{"formula": "wurtzite ZnO(10-10) hydroxylated to 3.0 terminal and 3.0 bridging OH plus 3.0 adsorbed H2O per nm²", "case": "surface O atom (bonded to Zn, and to Si of the adsorbate; accepting an H bond from O; level with the adsorbate-free surface's top heavy atom) beside the adsorbed product of the step O-H* + SiCl4 → O-SiCl3* + HCl, adsorption density 0.75 nm⁻²", "xc": "r2SCAN+rVV10", "remark": "the product may have lower forms", "r(O-Zn) [Å]": 1.94, "distance from surface O to the bonded Si atom of the adsorbate [Å]": 1.58, "H···acceptor distance of the hydrogen bond accepted from O [Å]": 1.89}